Relaxed structures from a DFT study of interstitial C near the interface of Al2O3 on 4H-SiC(0001)

They can include metastable forms and reference structures, such as a clean host or a free molecule. Learned potentials proposed many of the starting structures, and made any amorphous part.

A periodic cell (Al50C76H4O81Si75, charge +2), relaxed in HSE06:
286
Lattice="11.0974 0 0 -0.4268 11.0892 0 0.2194 0.2714 24.2736" pbc="T T T"
C 8.181 0.793 0.144
C 10.328 3.082 0.227
C 7.32 3.755 0.244
C 4.287 4.437 0.188
C 6.501 6.661 0.249
C 5.607 9.633 0.182
C 0.064 0.082 0.266
C 5.183 1.518 0.323
C 3.431 7.511 0.278
C 0.478 8.181 0.276
C 8.73 8.907 0.294
C 2.594 10.479 0.276
C 2.215 2.333 0.37
C 1.299 5.231 0.377
C 9.473 5.978 0.448
Si 6.489 0.269 0.828
Si 8.611 2.524 0.813
Si 4.744 6.189 0.779
Si 6.91 8.401 0.808
Si 0.464 1.834 0.883
Si 5.612 3.269 0.862
Si 7.742 5.45 0.933
Si 1.736 6.99 0.922
Si 3.932 9.206 0.899
Si 0.887 9.902 0.901
Si 9.019 10.688 0.876
Si 3.497 1.073 0.986
Si 2.641 4.046 1.012
Si 9.94 7.681 1.043
Si 10.717 4.732 1.073
C 6.475 0.292 2.733
C 8.607 2.516 2.734
C 4.742 6.22 2.709
C 6.92 8.436 2.717
C 3.477 1.053 2.826
C 0.495 1.793 2.775
C 5.608 3.264 2.759
C 7.741 5.468 2.806
C 1.762 6.954 2.804
C 3.897 9.199 2.771
C 0.919 9.92 2.781
C 9.031 10.661 2.763
C 2.623 4.018 2.853
C 10.726 4.733 2.896
C 9.894 7.695 2.874
Si 1.762 0.553 3.422
Si 9.876 1.297 3.402
Si 6.898 2.023 3.373
Si 3.919 2.782 3.44
Si 9.004 4.227 3.445
Si 6.025 4.99 3.396
Si 3.058 5.747 3.432
Si 8.167 7.196 3.424
Si 5.193 7.942 3.358
Si 2.196 8.685 3.417
Si 10.308 9.436 3.432
Si 7.323 10.158 3.384
Si 4.348 10.905 3.414
Si 0.918 3.5 3.467
Si 0.071 6.464 3.484
C 1.766 0.545 5.306
C 9.878 1.291 5.297
C 6.89 2.021 5.275
C 3.909 2.768 5.318
C 0.92 3.499 5.339
C 9.015 4.235 5.325
C 6.028 4.987 5.288
C 3.053 5.73 5.317
C 0.064 6.46 5.349
C 8.165 7.201 5.307
C 5.185 7.938 5.265
C 2.195 8.677 5.303
C 10.306 9.429 5.312
C 7.317 10.153 5.278
C 4.333 10.897 5.296
Si 6.467 0.296 5.907
Si 3.477 1.038 5.921
Si 0.489 1.773 5.936
Si 8.587 2.512 5.926
Si 5.621 3.26 5.917
Si 2.629 4 5.942
Si 7.736 5.475 5.927
Si 4.761 6.218 5.921
Si 1.77 6.953 5.948
Si 9.874 7.7 5.934
Si 6.885 8.432 5.913
Si 3.905 9.168 5.913
Si 0.917 9.906 5.93
Si 9.018 10.654 5.918
Si 10.727 4.73 5.951
C 6.455 0.287 7.791
C 3.475 1.036 7.802
C 0.492 1.768 7.817
C 8.583 2.51 7.813
C 5.623 3.259 7.803
C 2.628 3.992 7.826
C 10.726 4.727 7.832
C 7.745 5.478 7.808
C 4.76 6.211 7.807
C 1.762 6.939 7.829
C 9.872 7.699 7.811
C 6.88 8.426 7.798
C 3.894 9.163 7.804
C 0.917 9.892 7.812
C 9.014 10.649 7.801
Si 8.15 0.781 8.426
Si 5.187 1.53 8.412
Si 2.205 2.265 8.443
Si 10.294 2.992 8.429
Si 7.322 3.766 8.448
Si 4.341 4.483 8.437
Si 9.447 5.98 8.445
Si 6.466 6.701 8.443
Si 3.471 7.431 8.431
Si 8.583 8.921 8.431
Si 5.602 9.65 8.431
Si 2.618 10.406 8.434
Si 10.733 11.124 8.418
Si 1.341 5.21 8.459
Si 0.479 8.168 8.454
C 8.128 0.772 10.324
C 5.188 1.537 10.286
C 10.283 2.976 10.308
C 4.346 4.467 10.335
C 9.459 5.995 10.324
C 6.467 6.695 10.33
C 3.453 7.411 10.316
C 8.57 8.926 10.316
C 5.579 9.635 10.328
C 2.612 10.415 10.338
C 10.735 11.108 10.295
C 2.211 2.264 10.359
C 7.334 3.784 10.365
C 1.339 5.184 10.367
C 0.48 8.152 10.365
Si 6.412 0.27 10.931
Si 3.505 1.052 10.945
Si 0.483 1.749 10.879
Si 8.57 2.495 10.882
Si 5.642 3.244 10.92
Si 2.646 3.984 10.948
Si 10.696 4.714 10.931
Si 4.764 6.204 10.926
Si 3.864 9.129 10.887
Si 0.91 9.882 10.932
Si 9.01 10.647 10.87
Si 7.78 5.528 11.008
Si 1.758 6.898 10.952
Si 9.847 7.715 10.971
Si 6.86 8.416 10.966
H 0.497 1.68 12.358
H 4.724 6.191 12.42
O 10.571 4.664 12.514
O 3.702 9.168 12.532
O 9.121 10.722 12.511
O 6.202 0.257 12.562
O 3.674 1.122 12.636
O 8.486 2.447 12.553
O 5.662 3.138 12.598
O 2.829 3.985 12.631
O 7.953 5.71 12.646
O 1.85 6.848 12.617
O 6.872 8.311 12.583
O 0.871 9.719 12.592
O 9.682 7.915 12.657
Al 4.239 10.718 13.358
Al 8.053 7.367 13.475
Al 4.101 2.864 13.566
Al 9.386 4.053 13.64
Al 2.044 8.451 13.616
Al 10.179 9.464 13.627
Al 9.624 1.058 13.686
Al 6.96 2.313 13.779
Al 2.623 5.404 13.896
O 10.371 2.603 14.113
O 10.496 11.102 14.412
O 7.997 0.909 14.489
O 2.75 10.108 14.509
O 7.791 3.74 14.597
O 8.426 9.162 14.581
O 5.272 1.917 14.679
O 3.992 4.357 14.721
O 2.963 7.067 14.688
O 0.454 8.703 14.708
Al 1.158 11.031 14.717
O 5.254 10.118 14.778
Al 7.037 10.366 14.842
O 2.019 1.666 14.871
O 1.322 4.56 14.932
Al 0.749 2.843 14.987
O 9.821 5.164 15.039
O 7.77 6.858 15.219
Al 8.041 5.132 15.697
Al 3.974 9.506 15.885
Al 0.189 5.486 15.953
Al 4.978 1.377 16.302
Al 8.146 8.393 16.253
Al 4.497 4.399 16.4
Al 2.933 7.129 16.448
Al 0.497 8.591 16.526
O 0.796 10.644 16.493
O 10.986 2.437 16.605
O 1.066 6.862 16.587
O 7.169 9.977 16.608
O 2.431 8.855 16.737
O 6.275 4.429 16.759
O 4.631 7.966 16.798
O 3.742 11.017 16.866
O 9.778 8.473 17.028
O 4.186 2.773 17.145
O 6.479 1.372 17.221
Al 0.583 1.018 17.296
O 8.945 5.137 17.292
O 3.302 5.514 17.26
O 0.371 4.722 17.631
Al 2.187 10.449 17.669
Al 6.785 3.067 17.816
Al 10.07 3.595 17.758
O 7.345 7.537 17.763
Al 6.672 10.948 18.102
O 2.07 1.105 18.202
O 8.473 2.877 18.226
Al 5.679 7.928 18.219
O 10.21 10.983 18.3
Al 1.903 5.201 18.392
Al 8.586 6.444 18.371
O 0.674 8.876 18.522
Al 3.357 2.212 18.596
C 9.019 11.198 18.695
Al 10.049 8.952 18.823
O 5.579 9.675 18.828
O 8.349 10.123 18.847
O 10.618 2.609 19.238
O 2.359 3.575 19.197
O 2.733 9.978 19.258
O 6.034 3.592 19.426
O 9.672 7.331 19.431
O 4.541 1.225 19.531
Al 8.914 1.796 19.591
O 5.378 6.61 19.56
O 7.173 1.064 19.669
O 1.718 6.431 19.689
Al 4.299 10.517 19.725
O 8.108 5.521 19.793
Al 1.807 8.432 19.809
Al 6.424 5.22 20.004
Al 0.988 2.873 20.124
Al 5.873 2.126 20.501
O 3.331 8.175 20.672
O 10.005 9.801 20.72
O 1.501 1.374 21.003
Al 9.394 6.329 20.954
Al 4.4 6.952 21.118
O 9.593 1.262 21.244
O 0.664 4.198 21.208
Al 1.532 5.799 21.421
Al 11.127 0.282 21.465
O 1.275 9.173 21.5
O 4.488 10.343 21.472
O 4.407 2.58 21.643
O 3.433 5.487 21.61
O 11.019 6.865 21.707
O 8.235 7.488 21.686
Al 8.624 9.22 21.667
O 7.219 2.433 21.833
O 6.445 5.224 21.825
O 5.697 7.928 21.912
O 7.317 10.367 21.941
O 9.242 4.767 22.037
Al 2.958 1.47 22.131
Al 2.971 9.362 22.084
Al 8.243 1.007 22.424
Al 5.761 9.644 22.496
Al 7.654 4.029 22.569
Al 3.934 4.083 22.648
Al 6.861 6.838 22.609
Al 0.133 8.407 22.665
Al 10.838 4.25 22.762
O 2.714 10.986 23.046
O 0.33 0.338 23.119
O 3.445 8.032 23.141
O 2.578 2.842 23.184
O 1.22 5.315 23.23
O 9.508 9.114 23.172
H 5.377 1.786 23.504
H 9.733 6.301 23.634

A periodic cell (Al50C76H4O81Si75, charge +1, net moment 1 μB), relaxed in HSE06:
286
Lattice="11.0974 0 0 -0.4268 11.0892 0 0.2194 0.2714 24.2736" pbc="T T T"
C 8.162 0.828 0.17
C 10.312 3.104 0.233
C 4.274 4.461 0.188
C 6.499 6.694 0.228
C 3.431 7.529 0.248
C 0.433 8.244 0.189
C 5.591 9.664 0.182
C 0.053 0.136 0.34
C 5.166 1.543 0.331
C 7.307 3.784 0.256
C 1.279 5.254 0.338
C 8.666 8.939 0.293
C 2.58 10.5 0.266
C 2.198 2.359 0.385
C 9.458 6.01 0.433
Si 6.472 0.293 0.836
Si 8.596 2.553 0.822
Si 4.743 6.214 0.761
Si 1.699 7.036 0.843
Si 6.889 8.432 0.818
Si 0.448 1.874 0.924
Si 5.598 3.295 0.861
Si 7.732 5.483 0.924
Si 3.917 9.228 0.887
Si 0.869 9.926 0.893
Si 8.994 10.709 0.881
Si 3.48 1.093 0.986
Si 2.625 4.078 1.005
Si 9.914 7.728 0.994
Si 10.699 4.766 1.052
C 6.46 0.314 2.741
C 8.595 2.541 2.743
C 4.736 6.242 2.699
C 6.899 8.458 2.727
C 3.463 1.073 2.829
C 0.484 1.829 2.805
C 5.595 3.286 2.76
C 2.609 4.044 2.848
C 7.73 5.493 2.801
C 1.745 6.981 2.755
C 9.882 7.724 2.846
C 3.885 9.216 2.763
C 0.909 9.94 2.779
C 9.018 10.687 2.771
C 10.715 4.759 2.882
Si 1.749 0.573 3.422
Si 9.863 1.321 3.408
Si 6.885 2.046 3.374
Si 3.905 2.804 3.435
Si 8.994 4.253 3.438
Si 6.014 5.012 3.389
Si 3.044 5.776 3.406
Si 8.159 7.222 3.411
Si 5.18 7.962 3.356
Si 2.182 8.702 3.399
Si 10.296 9.456 3.421
Si 7.31 10.179 3.386
Si 4.334 10.922 3.411
Si 0.906 3.533 3.471
Si 0.059 6.494 3.456
C 1.755 0.56 5.307
C 9.866 1.309 5.303
C 6.878 2.038 5.277
C 3.897 2.785 5.316
C 0.909 3.521 5.341
C 9.005 4.253 5.321
C 6.018 5.003 5.285
C 3.041 5.75 5.301
C 0.055 6.478 5.33
C 8.156 7.217 5.3
C 5.173 7.953 5.263
C 2.184 8.689 5.292
C 10.295 9.445 5.305
C 7.306 10.169 5.279
C 4.321 10.911 5.295
Si 6.455 0.31 5.905
Si 3.466 1.053 5.918
Si 0.479 1.79 5.934
Si 8.576 2.53 5.926
Si 5.609 3.277 5.915
Si 2.619 4.02 5.936
Si 10.717 4.751 5.944
Si 7.726 5.492 5.921
Si 4.748 6.234 5.915
Si 1.76 6.968 5.935
Si 9.864 7.715 5.922
Si 6.875 8.446 5.908
Si 3.893 9.181 5.907
Si 0.907 9.919 5.921
Si 9.009 10.669 5.914
C 6.447 0.298 7.789
C 3.466 1.045 7.799
C 0.485 1.778 7.815
C 8.572 2.521 7.813
C 5.613 3.27 7.803
C 2.62 4.004 7.823
C 10.717 4.739 7.827
C 7.734 5.487 7.805
C 4.748 6.22 7.802
C 1.755 6.946 7.819
C 9.862 7.706 7.8
C 6.87 8.437 7.794
C 3.886 9.172 7.799
C 0.909 9.899 7.804
C 9.007 10.658 7.797
Si 8.143 0.789 8.423
Si 5.178 1.54 8.411
Si 2.198 2.275 8.44
Si 10.286 3.003 8.425
Si 4.332 4.492 8.439
Si 9.437 5.987 8.439
Si 6.455 6.711 8.438
Si 3.462 7.441 8.428
Si 0.47 8.171 8.441
Si 8.575 8.928 8.424
Si 5.593 9.66 8.43
Si 2.609 10.412 8.428
Si 10.726 11.131 8.412
Si 7.31 3.775 8.452
Si 1.332 5.22 8.457
C 8.126 0.772 10.321
C 5.182 1.539 10.283
C 10.277 2.979 10.303
C 4.337 4.472 10.339
C 9.449 5.995 10.316
C 6.457 6.701 10.322
C 3.447 7.418 10.314
C 0.472 8.146 10.343
C 8.565 8.927 10.308
C 5.574 9.643 10.329
C 2.605 10.412 10.329
C 10.732 11.107 10.289
C 2.207 2.267 10.356
C 7.322 3.784 10.374
C 1.33 5.186 10.367
Si 6.41 0.278 10.932
Si 3.499 1.047 10.937
Si 0.478 1.749 10.873
Si 8.566 2.494 10.882
Si 5.625 3.243 10.938
Si 10.685 4.716 10.93
Si 4.757 6.21 10.925
Si 3.86 9.135 10.892
Si 0.904 9.87 10.915
Si 9.008 10.645 10.868
Si 2.637 3.986 10.956
Si 7.768 5.533 11.006
Si 1.753 6.901 10.952
Si 9.843 7.713 10.958
Si 6.855 8.42 10.961
H 0.492 1.681 12.348
H 4.724 6.201 12.418
O 8.493 2.418 12.549
O 10.548 4.661 12.512
O 3.711 9.18 12.539
O 9.133 10.704 12.508
O 6.212 0.285 12.568
O 3.672 1.099 12.62
O 5.627 3.113 12.61
O 2.812 3.98 12.636
O 7.93 5.728 12.635
O 1.856 6.852 12.614
O 9.691 7.905 12.64
O 6.872 8.32 12.576
O 0.869 9.664 12.563
Al 4.252 10.729 13.381
Al 8.056 7.373 13.469
Al 4.037 2.801 13.602
Al 2.053 8.451 13.614
Al 10.249 9.443 13.601
Al 9.651 1.029 13.689
Al 9.403 4.013 13.655
Al 6.946 2.255 13.755
Al 2.632 5.378 13.919
O 10.4 2.577 14.107
O 10.564 11.088 14.37
O 8.022 0.87 14.492
O 2.752 10.13 14.517
O 7.792 3.695 14.57
O 8.438 9.109 14.567
O 5.264 1.857 14.674
O 3.99 4.324 14.733
O 2.982 7.044 14.692
O 0.48 8.645 14.697
O 2.119 1.732 14.775
O 5.28 10.101 14.797
Al 1.197 11.108 14.802
Al 7.073 10.327 14.87
Al 0.771 2.808 15.012
O 1.321 4.538 14.951
O 9.82 5.136 15.056
O 7.754 6.804 15.199
Al 8.009 5.074 15.682
Al 3.986 9.515 15.91
Al 0.189 5.456 15.972
Al 8.161 8.315 16.232
Al 4.998 1.374 16.323
Al 4.502 4.363 16.413
Al 2.976 7.117 16.456
Al 0.544 8.553 16.498
O 0.759 10.691 16.534
O 11 2.349 16.58
O 1.109 6.808 16.624
O 7.244 9.92 16.63
O 2.431 8.852 16.707
O 6.289 4.366 16.752
O 4.646 7.978 16.832
O 9.818 8.322 16.937
O 3.727 11.03 16.866
O 4.161 2.745 17.138
O 6.513 1.38 17.221
O 8.885 4.975 17.285
O 3.326 5.496 17.261
Al 0.39 0.967 17.566
Al 10.083 3.474 17.725
O 0.339 4.668 17.657
O 7.381 7.457 17.742
Al 2.154 10.466 17.674
Al 6.85 3.054 17.865
Al 6.784 10.989 18.082
Al 5.735 7.941 18.243
O 9.938 10.753 18.193
O 2.02 1.074 18.265
O 8.538 2.739 18.313
Al 8.605 6.327 18.347
Al 1.897 5.208 18.377
O 0.704 8.87 18.504
Al 3.328 2.184 18.587
Al 10.063 8.792 18.676
O 5.664 9.71 18.799
C 8.77 10.842 18.863
O 10.76 2.266 19.093
O 2.36 3.576 19.174
O 2.786 9.98 19.215
O 9.806 7.155 19.326
O 6.053 3.6 19.435
O 8.548 9.604 19.448
O 4.525 1.243 19.532
Al 8.886 1.569 19.638
O 5.434 6.611 19.566
O 7.107 1.073 19.738
O 1.748 6.443 19.672
Al 4.355 10.528 19.691
O 8.132 5.466 19.794
Al 1.898 8.424 19.777
Al 6.446 5.224 20.02
Al 1.005 2.844 20.084
Al 5.842 2.147 20.527
O 3.491 8.204 20.561
Al 9.431 6.325 20.921
O 1.522 1.414 21.043
O 0.597 4.196 21.131
Al 4.458 6.962 21.145
O 10.295 9.852 21.157
O 9.592 1.345 21.323
Al 1.486 5.84 21.401
O 1.439 9.036 21.458
Al 8.617 9.323 21.469
O 4.525 10.384 21.451
Al 11.143 0.424 21.591
O 3.425 5.517 21.611
O 8.281 7.536 21.565
O 4.389 2.609 21.654
O 11.008 6.898 21.688
O 6.46 5.283 21.834
O 7.175 2.47 21.883
O 5.766 7.986 21.893
O 7.316 10.458 21.934
Al 3.062 9.35 22.031
O 9.232 4.785 22.052
Al 2.966 1.477 22.159
Al 8.203 1.058 22.466
Al 0.028 8.601 22.493
Al 5.798 9.694 22.486
Al 3.904 4.114 22.648
Al 7.638 4.066 22.581
Al 6.948 6.915 22.573
Al 10.822 4.232 22.738
O 2.748 10.975 23.036
O 3.533 8.032 23.098
O 0.447 0.516 23.213
O 2.571 2.855 23.201
O 1.207 5.282 23.19
O 9.331 9.142 23.176
H 5.366 1.809 23.512
H 9.736 6.329 23.62

A periodic cell (Al50C76H4O81Si75), relaxed in HSE06:
286
Lattice="11.0974 0 0 -0.4268 11.0892 0 0.2194 0.2714 24.2736" pbc="T T T"
C 8.126 0.85 0.165
C 4.253 4.454 0.222
C 3.389 7.522 0.241
C 0.416 8.206 0.194
C 8.498 8.932 0.198
C 5.523 9.657 0.219
C 0.026 0.153 0.273
C 5.135 1.544 0.338
C 10.284 3.1 0.261
C 7.283 3.78 0.264
C 6.438 6.683 0.31
C 2.553 10.489 0.263
C 2.182 2.353 0.397
C 1.255 5.229 0.357
C 9.414 5.993 0.433
Si 6.442 0.292 0.825
Si 8.571 2.548 0.832
Si 4.701 6.205 0.79
Si 0.828 9.93 0.838
Si 8.943 10.669 0.773
Si 0.421 1.86 0.911
Si 5.577 3.291 0.873
Si 7.692 5.475 0.947
Si 1.669 7.01 0.86
Si 9.798 7.764 0.873
Si 6.837 8.441 0.855
Si 3.87 9.221 0.9
Si 3.452 1.086 0.991
Si 2.602 4.065 1.019
Si 10.661 4.762 1.055
C 6.432 0.317 2.74
C 4.69 6.241 2.725
C 0.872 9.944 2.744
C 8.991 10.687 2.714
C 3.438 1.069 2.833
C 0.46 1.836 2.803
C 8.566 2.545 2.753
C 5.57 3.285 2.773
C 7.699 5.49 2.821
C 1.713 6.978 2.762
C 9.831 7.737 2.777
C 6.839 8.456 2.761
C 3.844 9.211 2.776
C 2.582 4.042 2.863
C 10.684 4.764 2.888
Si 1.716 0.574 3.405
Si 9.837 1.313 3.381
Si 6.86 2.045 3.375
Si 3.878 2.804 3.436
Si 8.966 4.254 3.443
Si 5.982 5.014 3.397
Si 3.007 5.774 3.42
Si 0.008 6.51 3.424
Si 8.124 7.232 3.399
Si 5.138 7.96 3.371
Si 2.14 8.707 3.386
Si 10.254 9.458 3.375
Si 7.287 10.18 3.365
Si 4.309 10.92 3.406
Si 0.875 3.537 3.468
C 1.731 0.566 5.296
C 9.841 1.312 5.289
C 6.855 2.045 5.282
C 3.874 2.793 5.319
C 0.884 3.531 5.342
C 8.982 4.259 5.328
C 5.992 5.009 5.294
C 3.011 5.757 5.313
C 0.022 6.493 5.313
C 8.135 7.223 5.296
C 5.144 7.955 5.274
C 2.154 8.698 5.283
C 10.267 9.451 5.276
C 7.285 10.179 5.27
C 4.3 10.916 5.293
Si 6.435 0.317 5.898
Si 3.443 1.06 5.904
Si 0.454 1.799 5.916
Si 8.555 2.534 5.92
Si 5.587 3.283 5.917
Si 2.594 4.027 5.935
Si 10.694 4.764 5.935
Si 7.704 5.5 5.92
Si 4.723 6.239 5.918
Si 1.726 6.979 5.925
Si 9.84 7.728 5.91
Si 6.854 8.454 5.895
Si 3.868 9.185 5.894
Si 0.876 9.926 5.899
Si 8.986 10.675 5.895
C 6.431 0.309 7.788
C 3.449 1.058 7.787
C 0.467 1.796 7.802
C 8.554 2.533 7.815
C 5.595 3.279 7.808
C 2.603 4.018 7.824
C 10.701 4.757 7.823
C 7.716 5.498 7.81
C 4.732 6.227 7.804
C 1.73 6.963 7.816
C 9.848 7.723 7.797
C 6.858 8.448 7.786
C 3.872 9.177 7.782
C 0.888 9.915 7.786
C 8.989 10.67 7.783
Si 8.13 0.8 8.419
Si 5.161 1.55 8.407
Si 2.182 2.29 8.427
Si 10.268 3.02 8.415
Si 4.316 4.502 8.443
Si 9.422 6.005 8.436
Si 6.439 6.726 8.436
Si 3.444 7.448 8.412
Si 0.454 8.196 8.439
Si 8.561 8.945 8.416
Si 5.581 9.669 8.414
Si 2.599 10.418 8.388
Si 10.706 11.15 8.387
Si 7.292 3.786 8.46
Si 1.314 5.235 8.457
C 8.12 0.787 10.323
C 5.165 1.548 10.286
C 2.201 2.282 10.348
C 10.264 3.001 10.297
C 4.326 4.485 10.343
C 9.442 6.021 10.313
C 6.447 6.723 10.321
C 3.437 7.424 10.292
C 8.561 8.951 10.302
C 5.571 9.655 10.313
C 2.614 10.413 10.271
C 10.719 11.138 10.262
C 7.302 3.798 10.391
C 1.318 5.21 10.37
C 0.47 8.193 10.362
Si 0.469 1.775 10.841
Si 6.401 0.289 10.917
Si 3.482 1.03 10.893
Si 8.556 2.512 10.892
Si 10.673 4.739 10.927
Si 4.747 6.224 10.921
Si 3.862 9.133 10.857
Si 0.918 9.933 10.865
Si 9.008 10.664 10.874
Si 5.599 3.25 10.966
Si 2.63 4.008 10.966
Si 7.758 5.557 11.006
Si 1.747 6.93 10.951
Si 9.839 7.743 10.956
Si 6.856 8.441 10.962
H 0.506 1.692 12.326
H 4.716 6.229 12.41
O 10.528 4.669 12.505
O 3.759 9.133 12.504
O 0.993 9.953 12.534
O 9.168 10.727 12.518
O 6.205 0.291 12.552
O 3.547 0.95 12.595
O 8.501 2.428 12.556
O 5.562 3.073 12.627
O 2.806 4.004 12.641
O 7.916 5.774 12.627
O 1.846 6.906 12.602
O 9.711 7.949 12.628
O 6.9 8.37 12.58
Al 4.331 10.649 13.374
Al 8.078 7.399 13.466
Al 9.694 1.047 13.706
Al 3.921 2.758 13.706
Al 9.421 4.008 13.676
Al 2.153 8.403 13.658
Al 10.246 9.482 13.653
Al 6.93 2.261 13.764
Al 1.865 0.2 13.866
Al 2.647 5.335 13.973
O 10.428 2.59 14.125
O 10.747 11.176 14.292
O 2.816 10.178 14.425
O 8.051 0.861 14.481
O 2.235 1.87 14.512
O 7.788 3.708 14.56
O 0.512 8.641 14.565
O 8.537 9.132 14.577
O 5.263 1.82 14.675
O 3.065 7.025 14.66
O 3.996 4.309 14.767
O 5.343 10.055 14.8
Al 7.134 10.317 14.898
O 1.321 4.498 14.965
O 9.816 5.159 15.035
Al 0.789 2.75 15.082
O 7.737 6.833 15.186
Al 8.015 5.096 15.676
Al 4.027 9.566 15.944
Al 0.195 5.47 15.953
Al 8.204 8.282 16.259
Al 5.084 1.396 16.361
Al 4.53 4.377 16.445
O 1.138 6.847 16.431
Al 2.966 7.152 16.438
Al 0.572 8.625 16.371
O 2.429 8.936 16.539
O 11.012 2.306 16.622
O 7.32 9.877 16.625
O 6.318 4.396 16.772
O 3.73 11.086 16.836
O 4.622 8.016 16.899
O 9.878 8.15 16.861
O 0.376 10.441 16.929
O 4.197 2.752 17.134
O 6.627 1.43 17.206
O 3.338 5.516 17.248
O 8.893 5.003 17.259
O 0.39 4.705 17.638
Al 2.063 10.527 17.604
Al 11.185 0.829 17.737
Al 10.149 3.489 17.76
O 7.417 7.459 17.792
Al 6.928 3.093 17.903
Al 7.082 11.057 18.052
O 9.305 0.444 18.162
O 1.975 1.101 18.152
Al 5.766 7.971 18.283
Al 1.969 5.139 18.402
Al 8.51 6.213 18.422
O 0.911 8.44 18.426
Al 3.334 2.117 18.546
O 8.582 2.963 18.493
Al 10.33 8.304 18.554
O 5.803 9.739 18.777
O 10.816 2.316 19.124
O 2.839 9.94 19.08
O 2.423 3.534 19.175
O 9.858 6.851 19.349
O 6.039 3.572 19.445
O 4.597 1.212 19.47
Al 9.054 1.566 19.567
O 5.415 6.596 19.591
C 9.752 9.773 19.649
Al 4.415 10.501 19.601
O 7.271 1.029 19.702
O 1.891 6.332 19.721
Al 2.047 8.364 19.716
O 8.009 5.522 19.926
O 10.619 10.733 19.871
Al 1.093 2.774 20.102
Al 6.351 5.181 20.091
O 8.737 9.606 20.352
Al 5.906 2.081 20.493
O 3.6 8.232 20.543
O 1.637 1.374 21.029
Al 9.44 6.285 21.029
O 0.672 4.11 21.166
Al 4.486 6.957 21.191
O 9.611 1.312 21.323
O 1.501 9.067 21.333
Al 1.559 5.723 21.409
O 4.567 10.394 21.401
Al 11.178 0.318 21.594
O 4.428 2.566 21.653
O 3.484 5.492 21.663
O 0.025 6.836 21.674
O 7.167 2.457 21.871
O 6.412 5.246 21.912
O 5.815 7.964 21.936
O 8.452 7.453 21.995
Al 3.115 9.383 21.979
O 9.275 4.706 22.052
Al 2.983 1.466 22.179
O 10.316 9.753 22.247
O 7.314 10.461 22.177
Al 8.221 1.075 22.441
Al 8.655 9.253 22.366
Al 0.345 8.424 22.499
Al 5.783 9.696 22.519
Al 7.65 4.031 22.585
Al 3.972 4.069 22.671
Al 10.861 4.122 22.744
Al 6.928 6.86 22.685
O 2.778 10.942 23.032
O 3.492 8.031 23.076
O 0.541 0.865 23.203
O 2.626 2.848 23.227
O 1.214 5.225 23.213
H 5.345 1.813 23.518
H 9.66 6.236 23.621
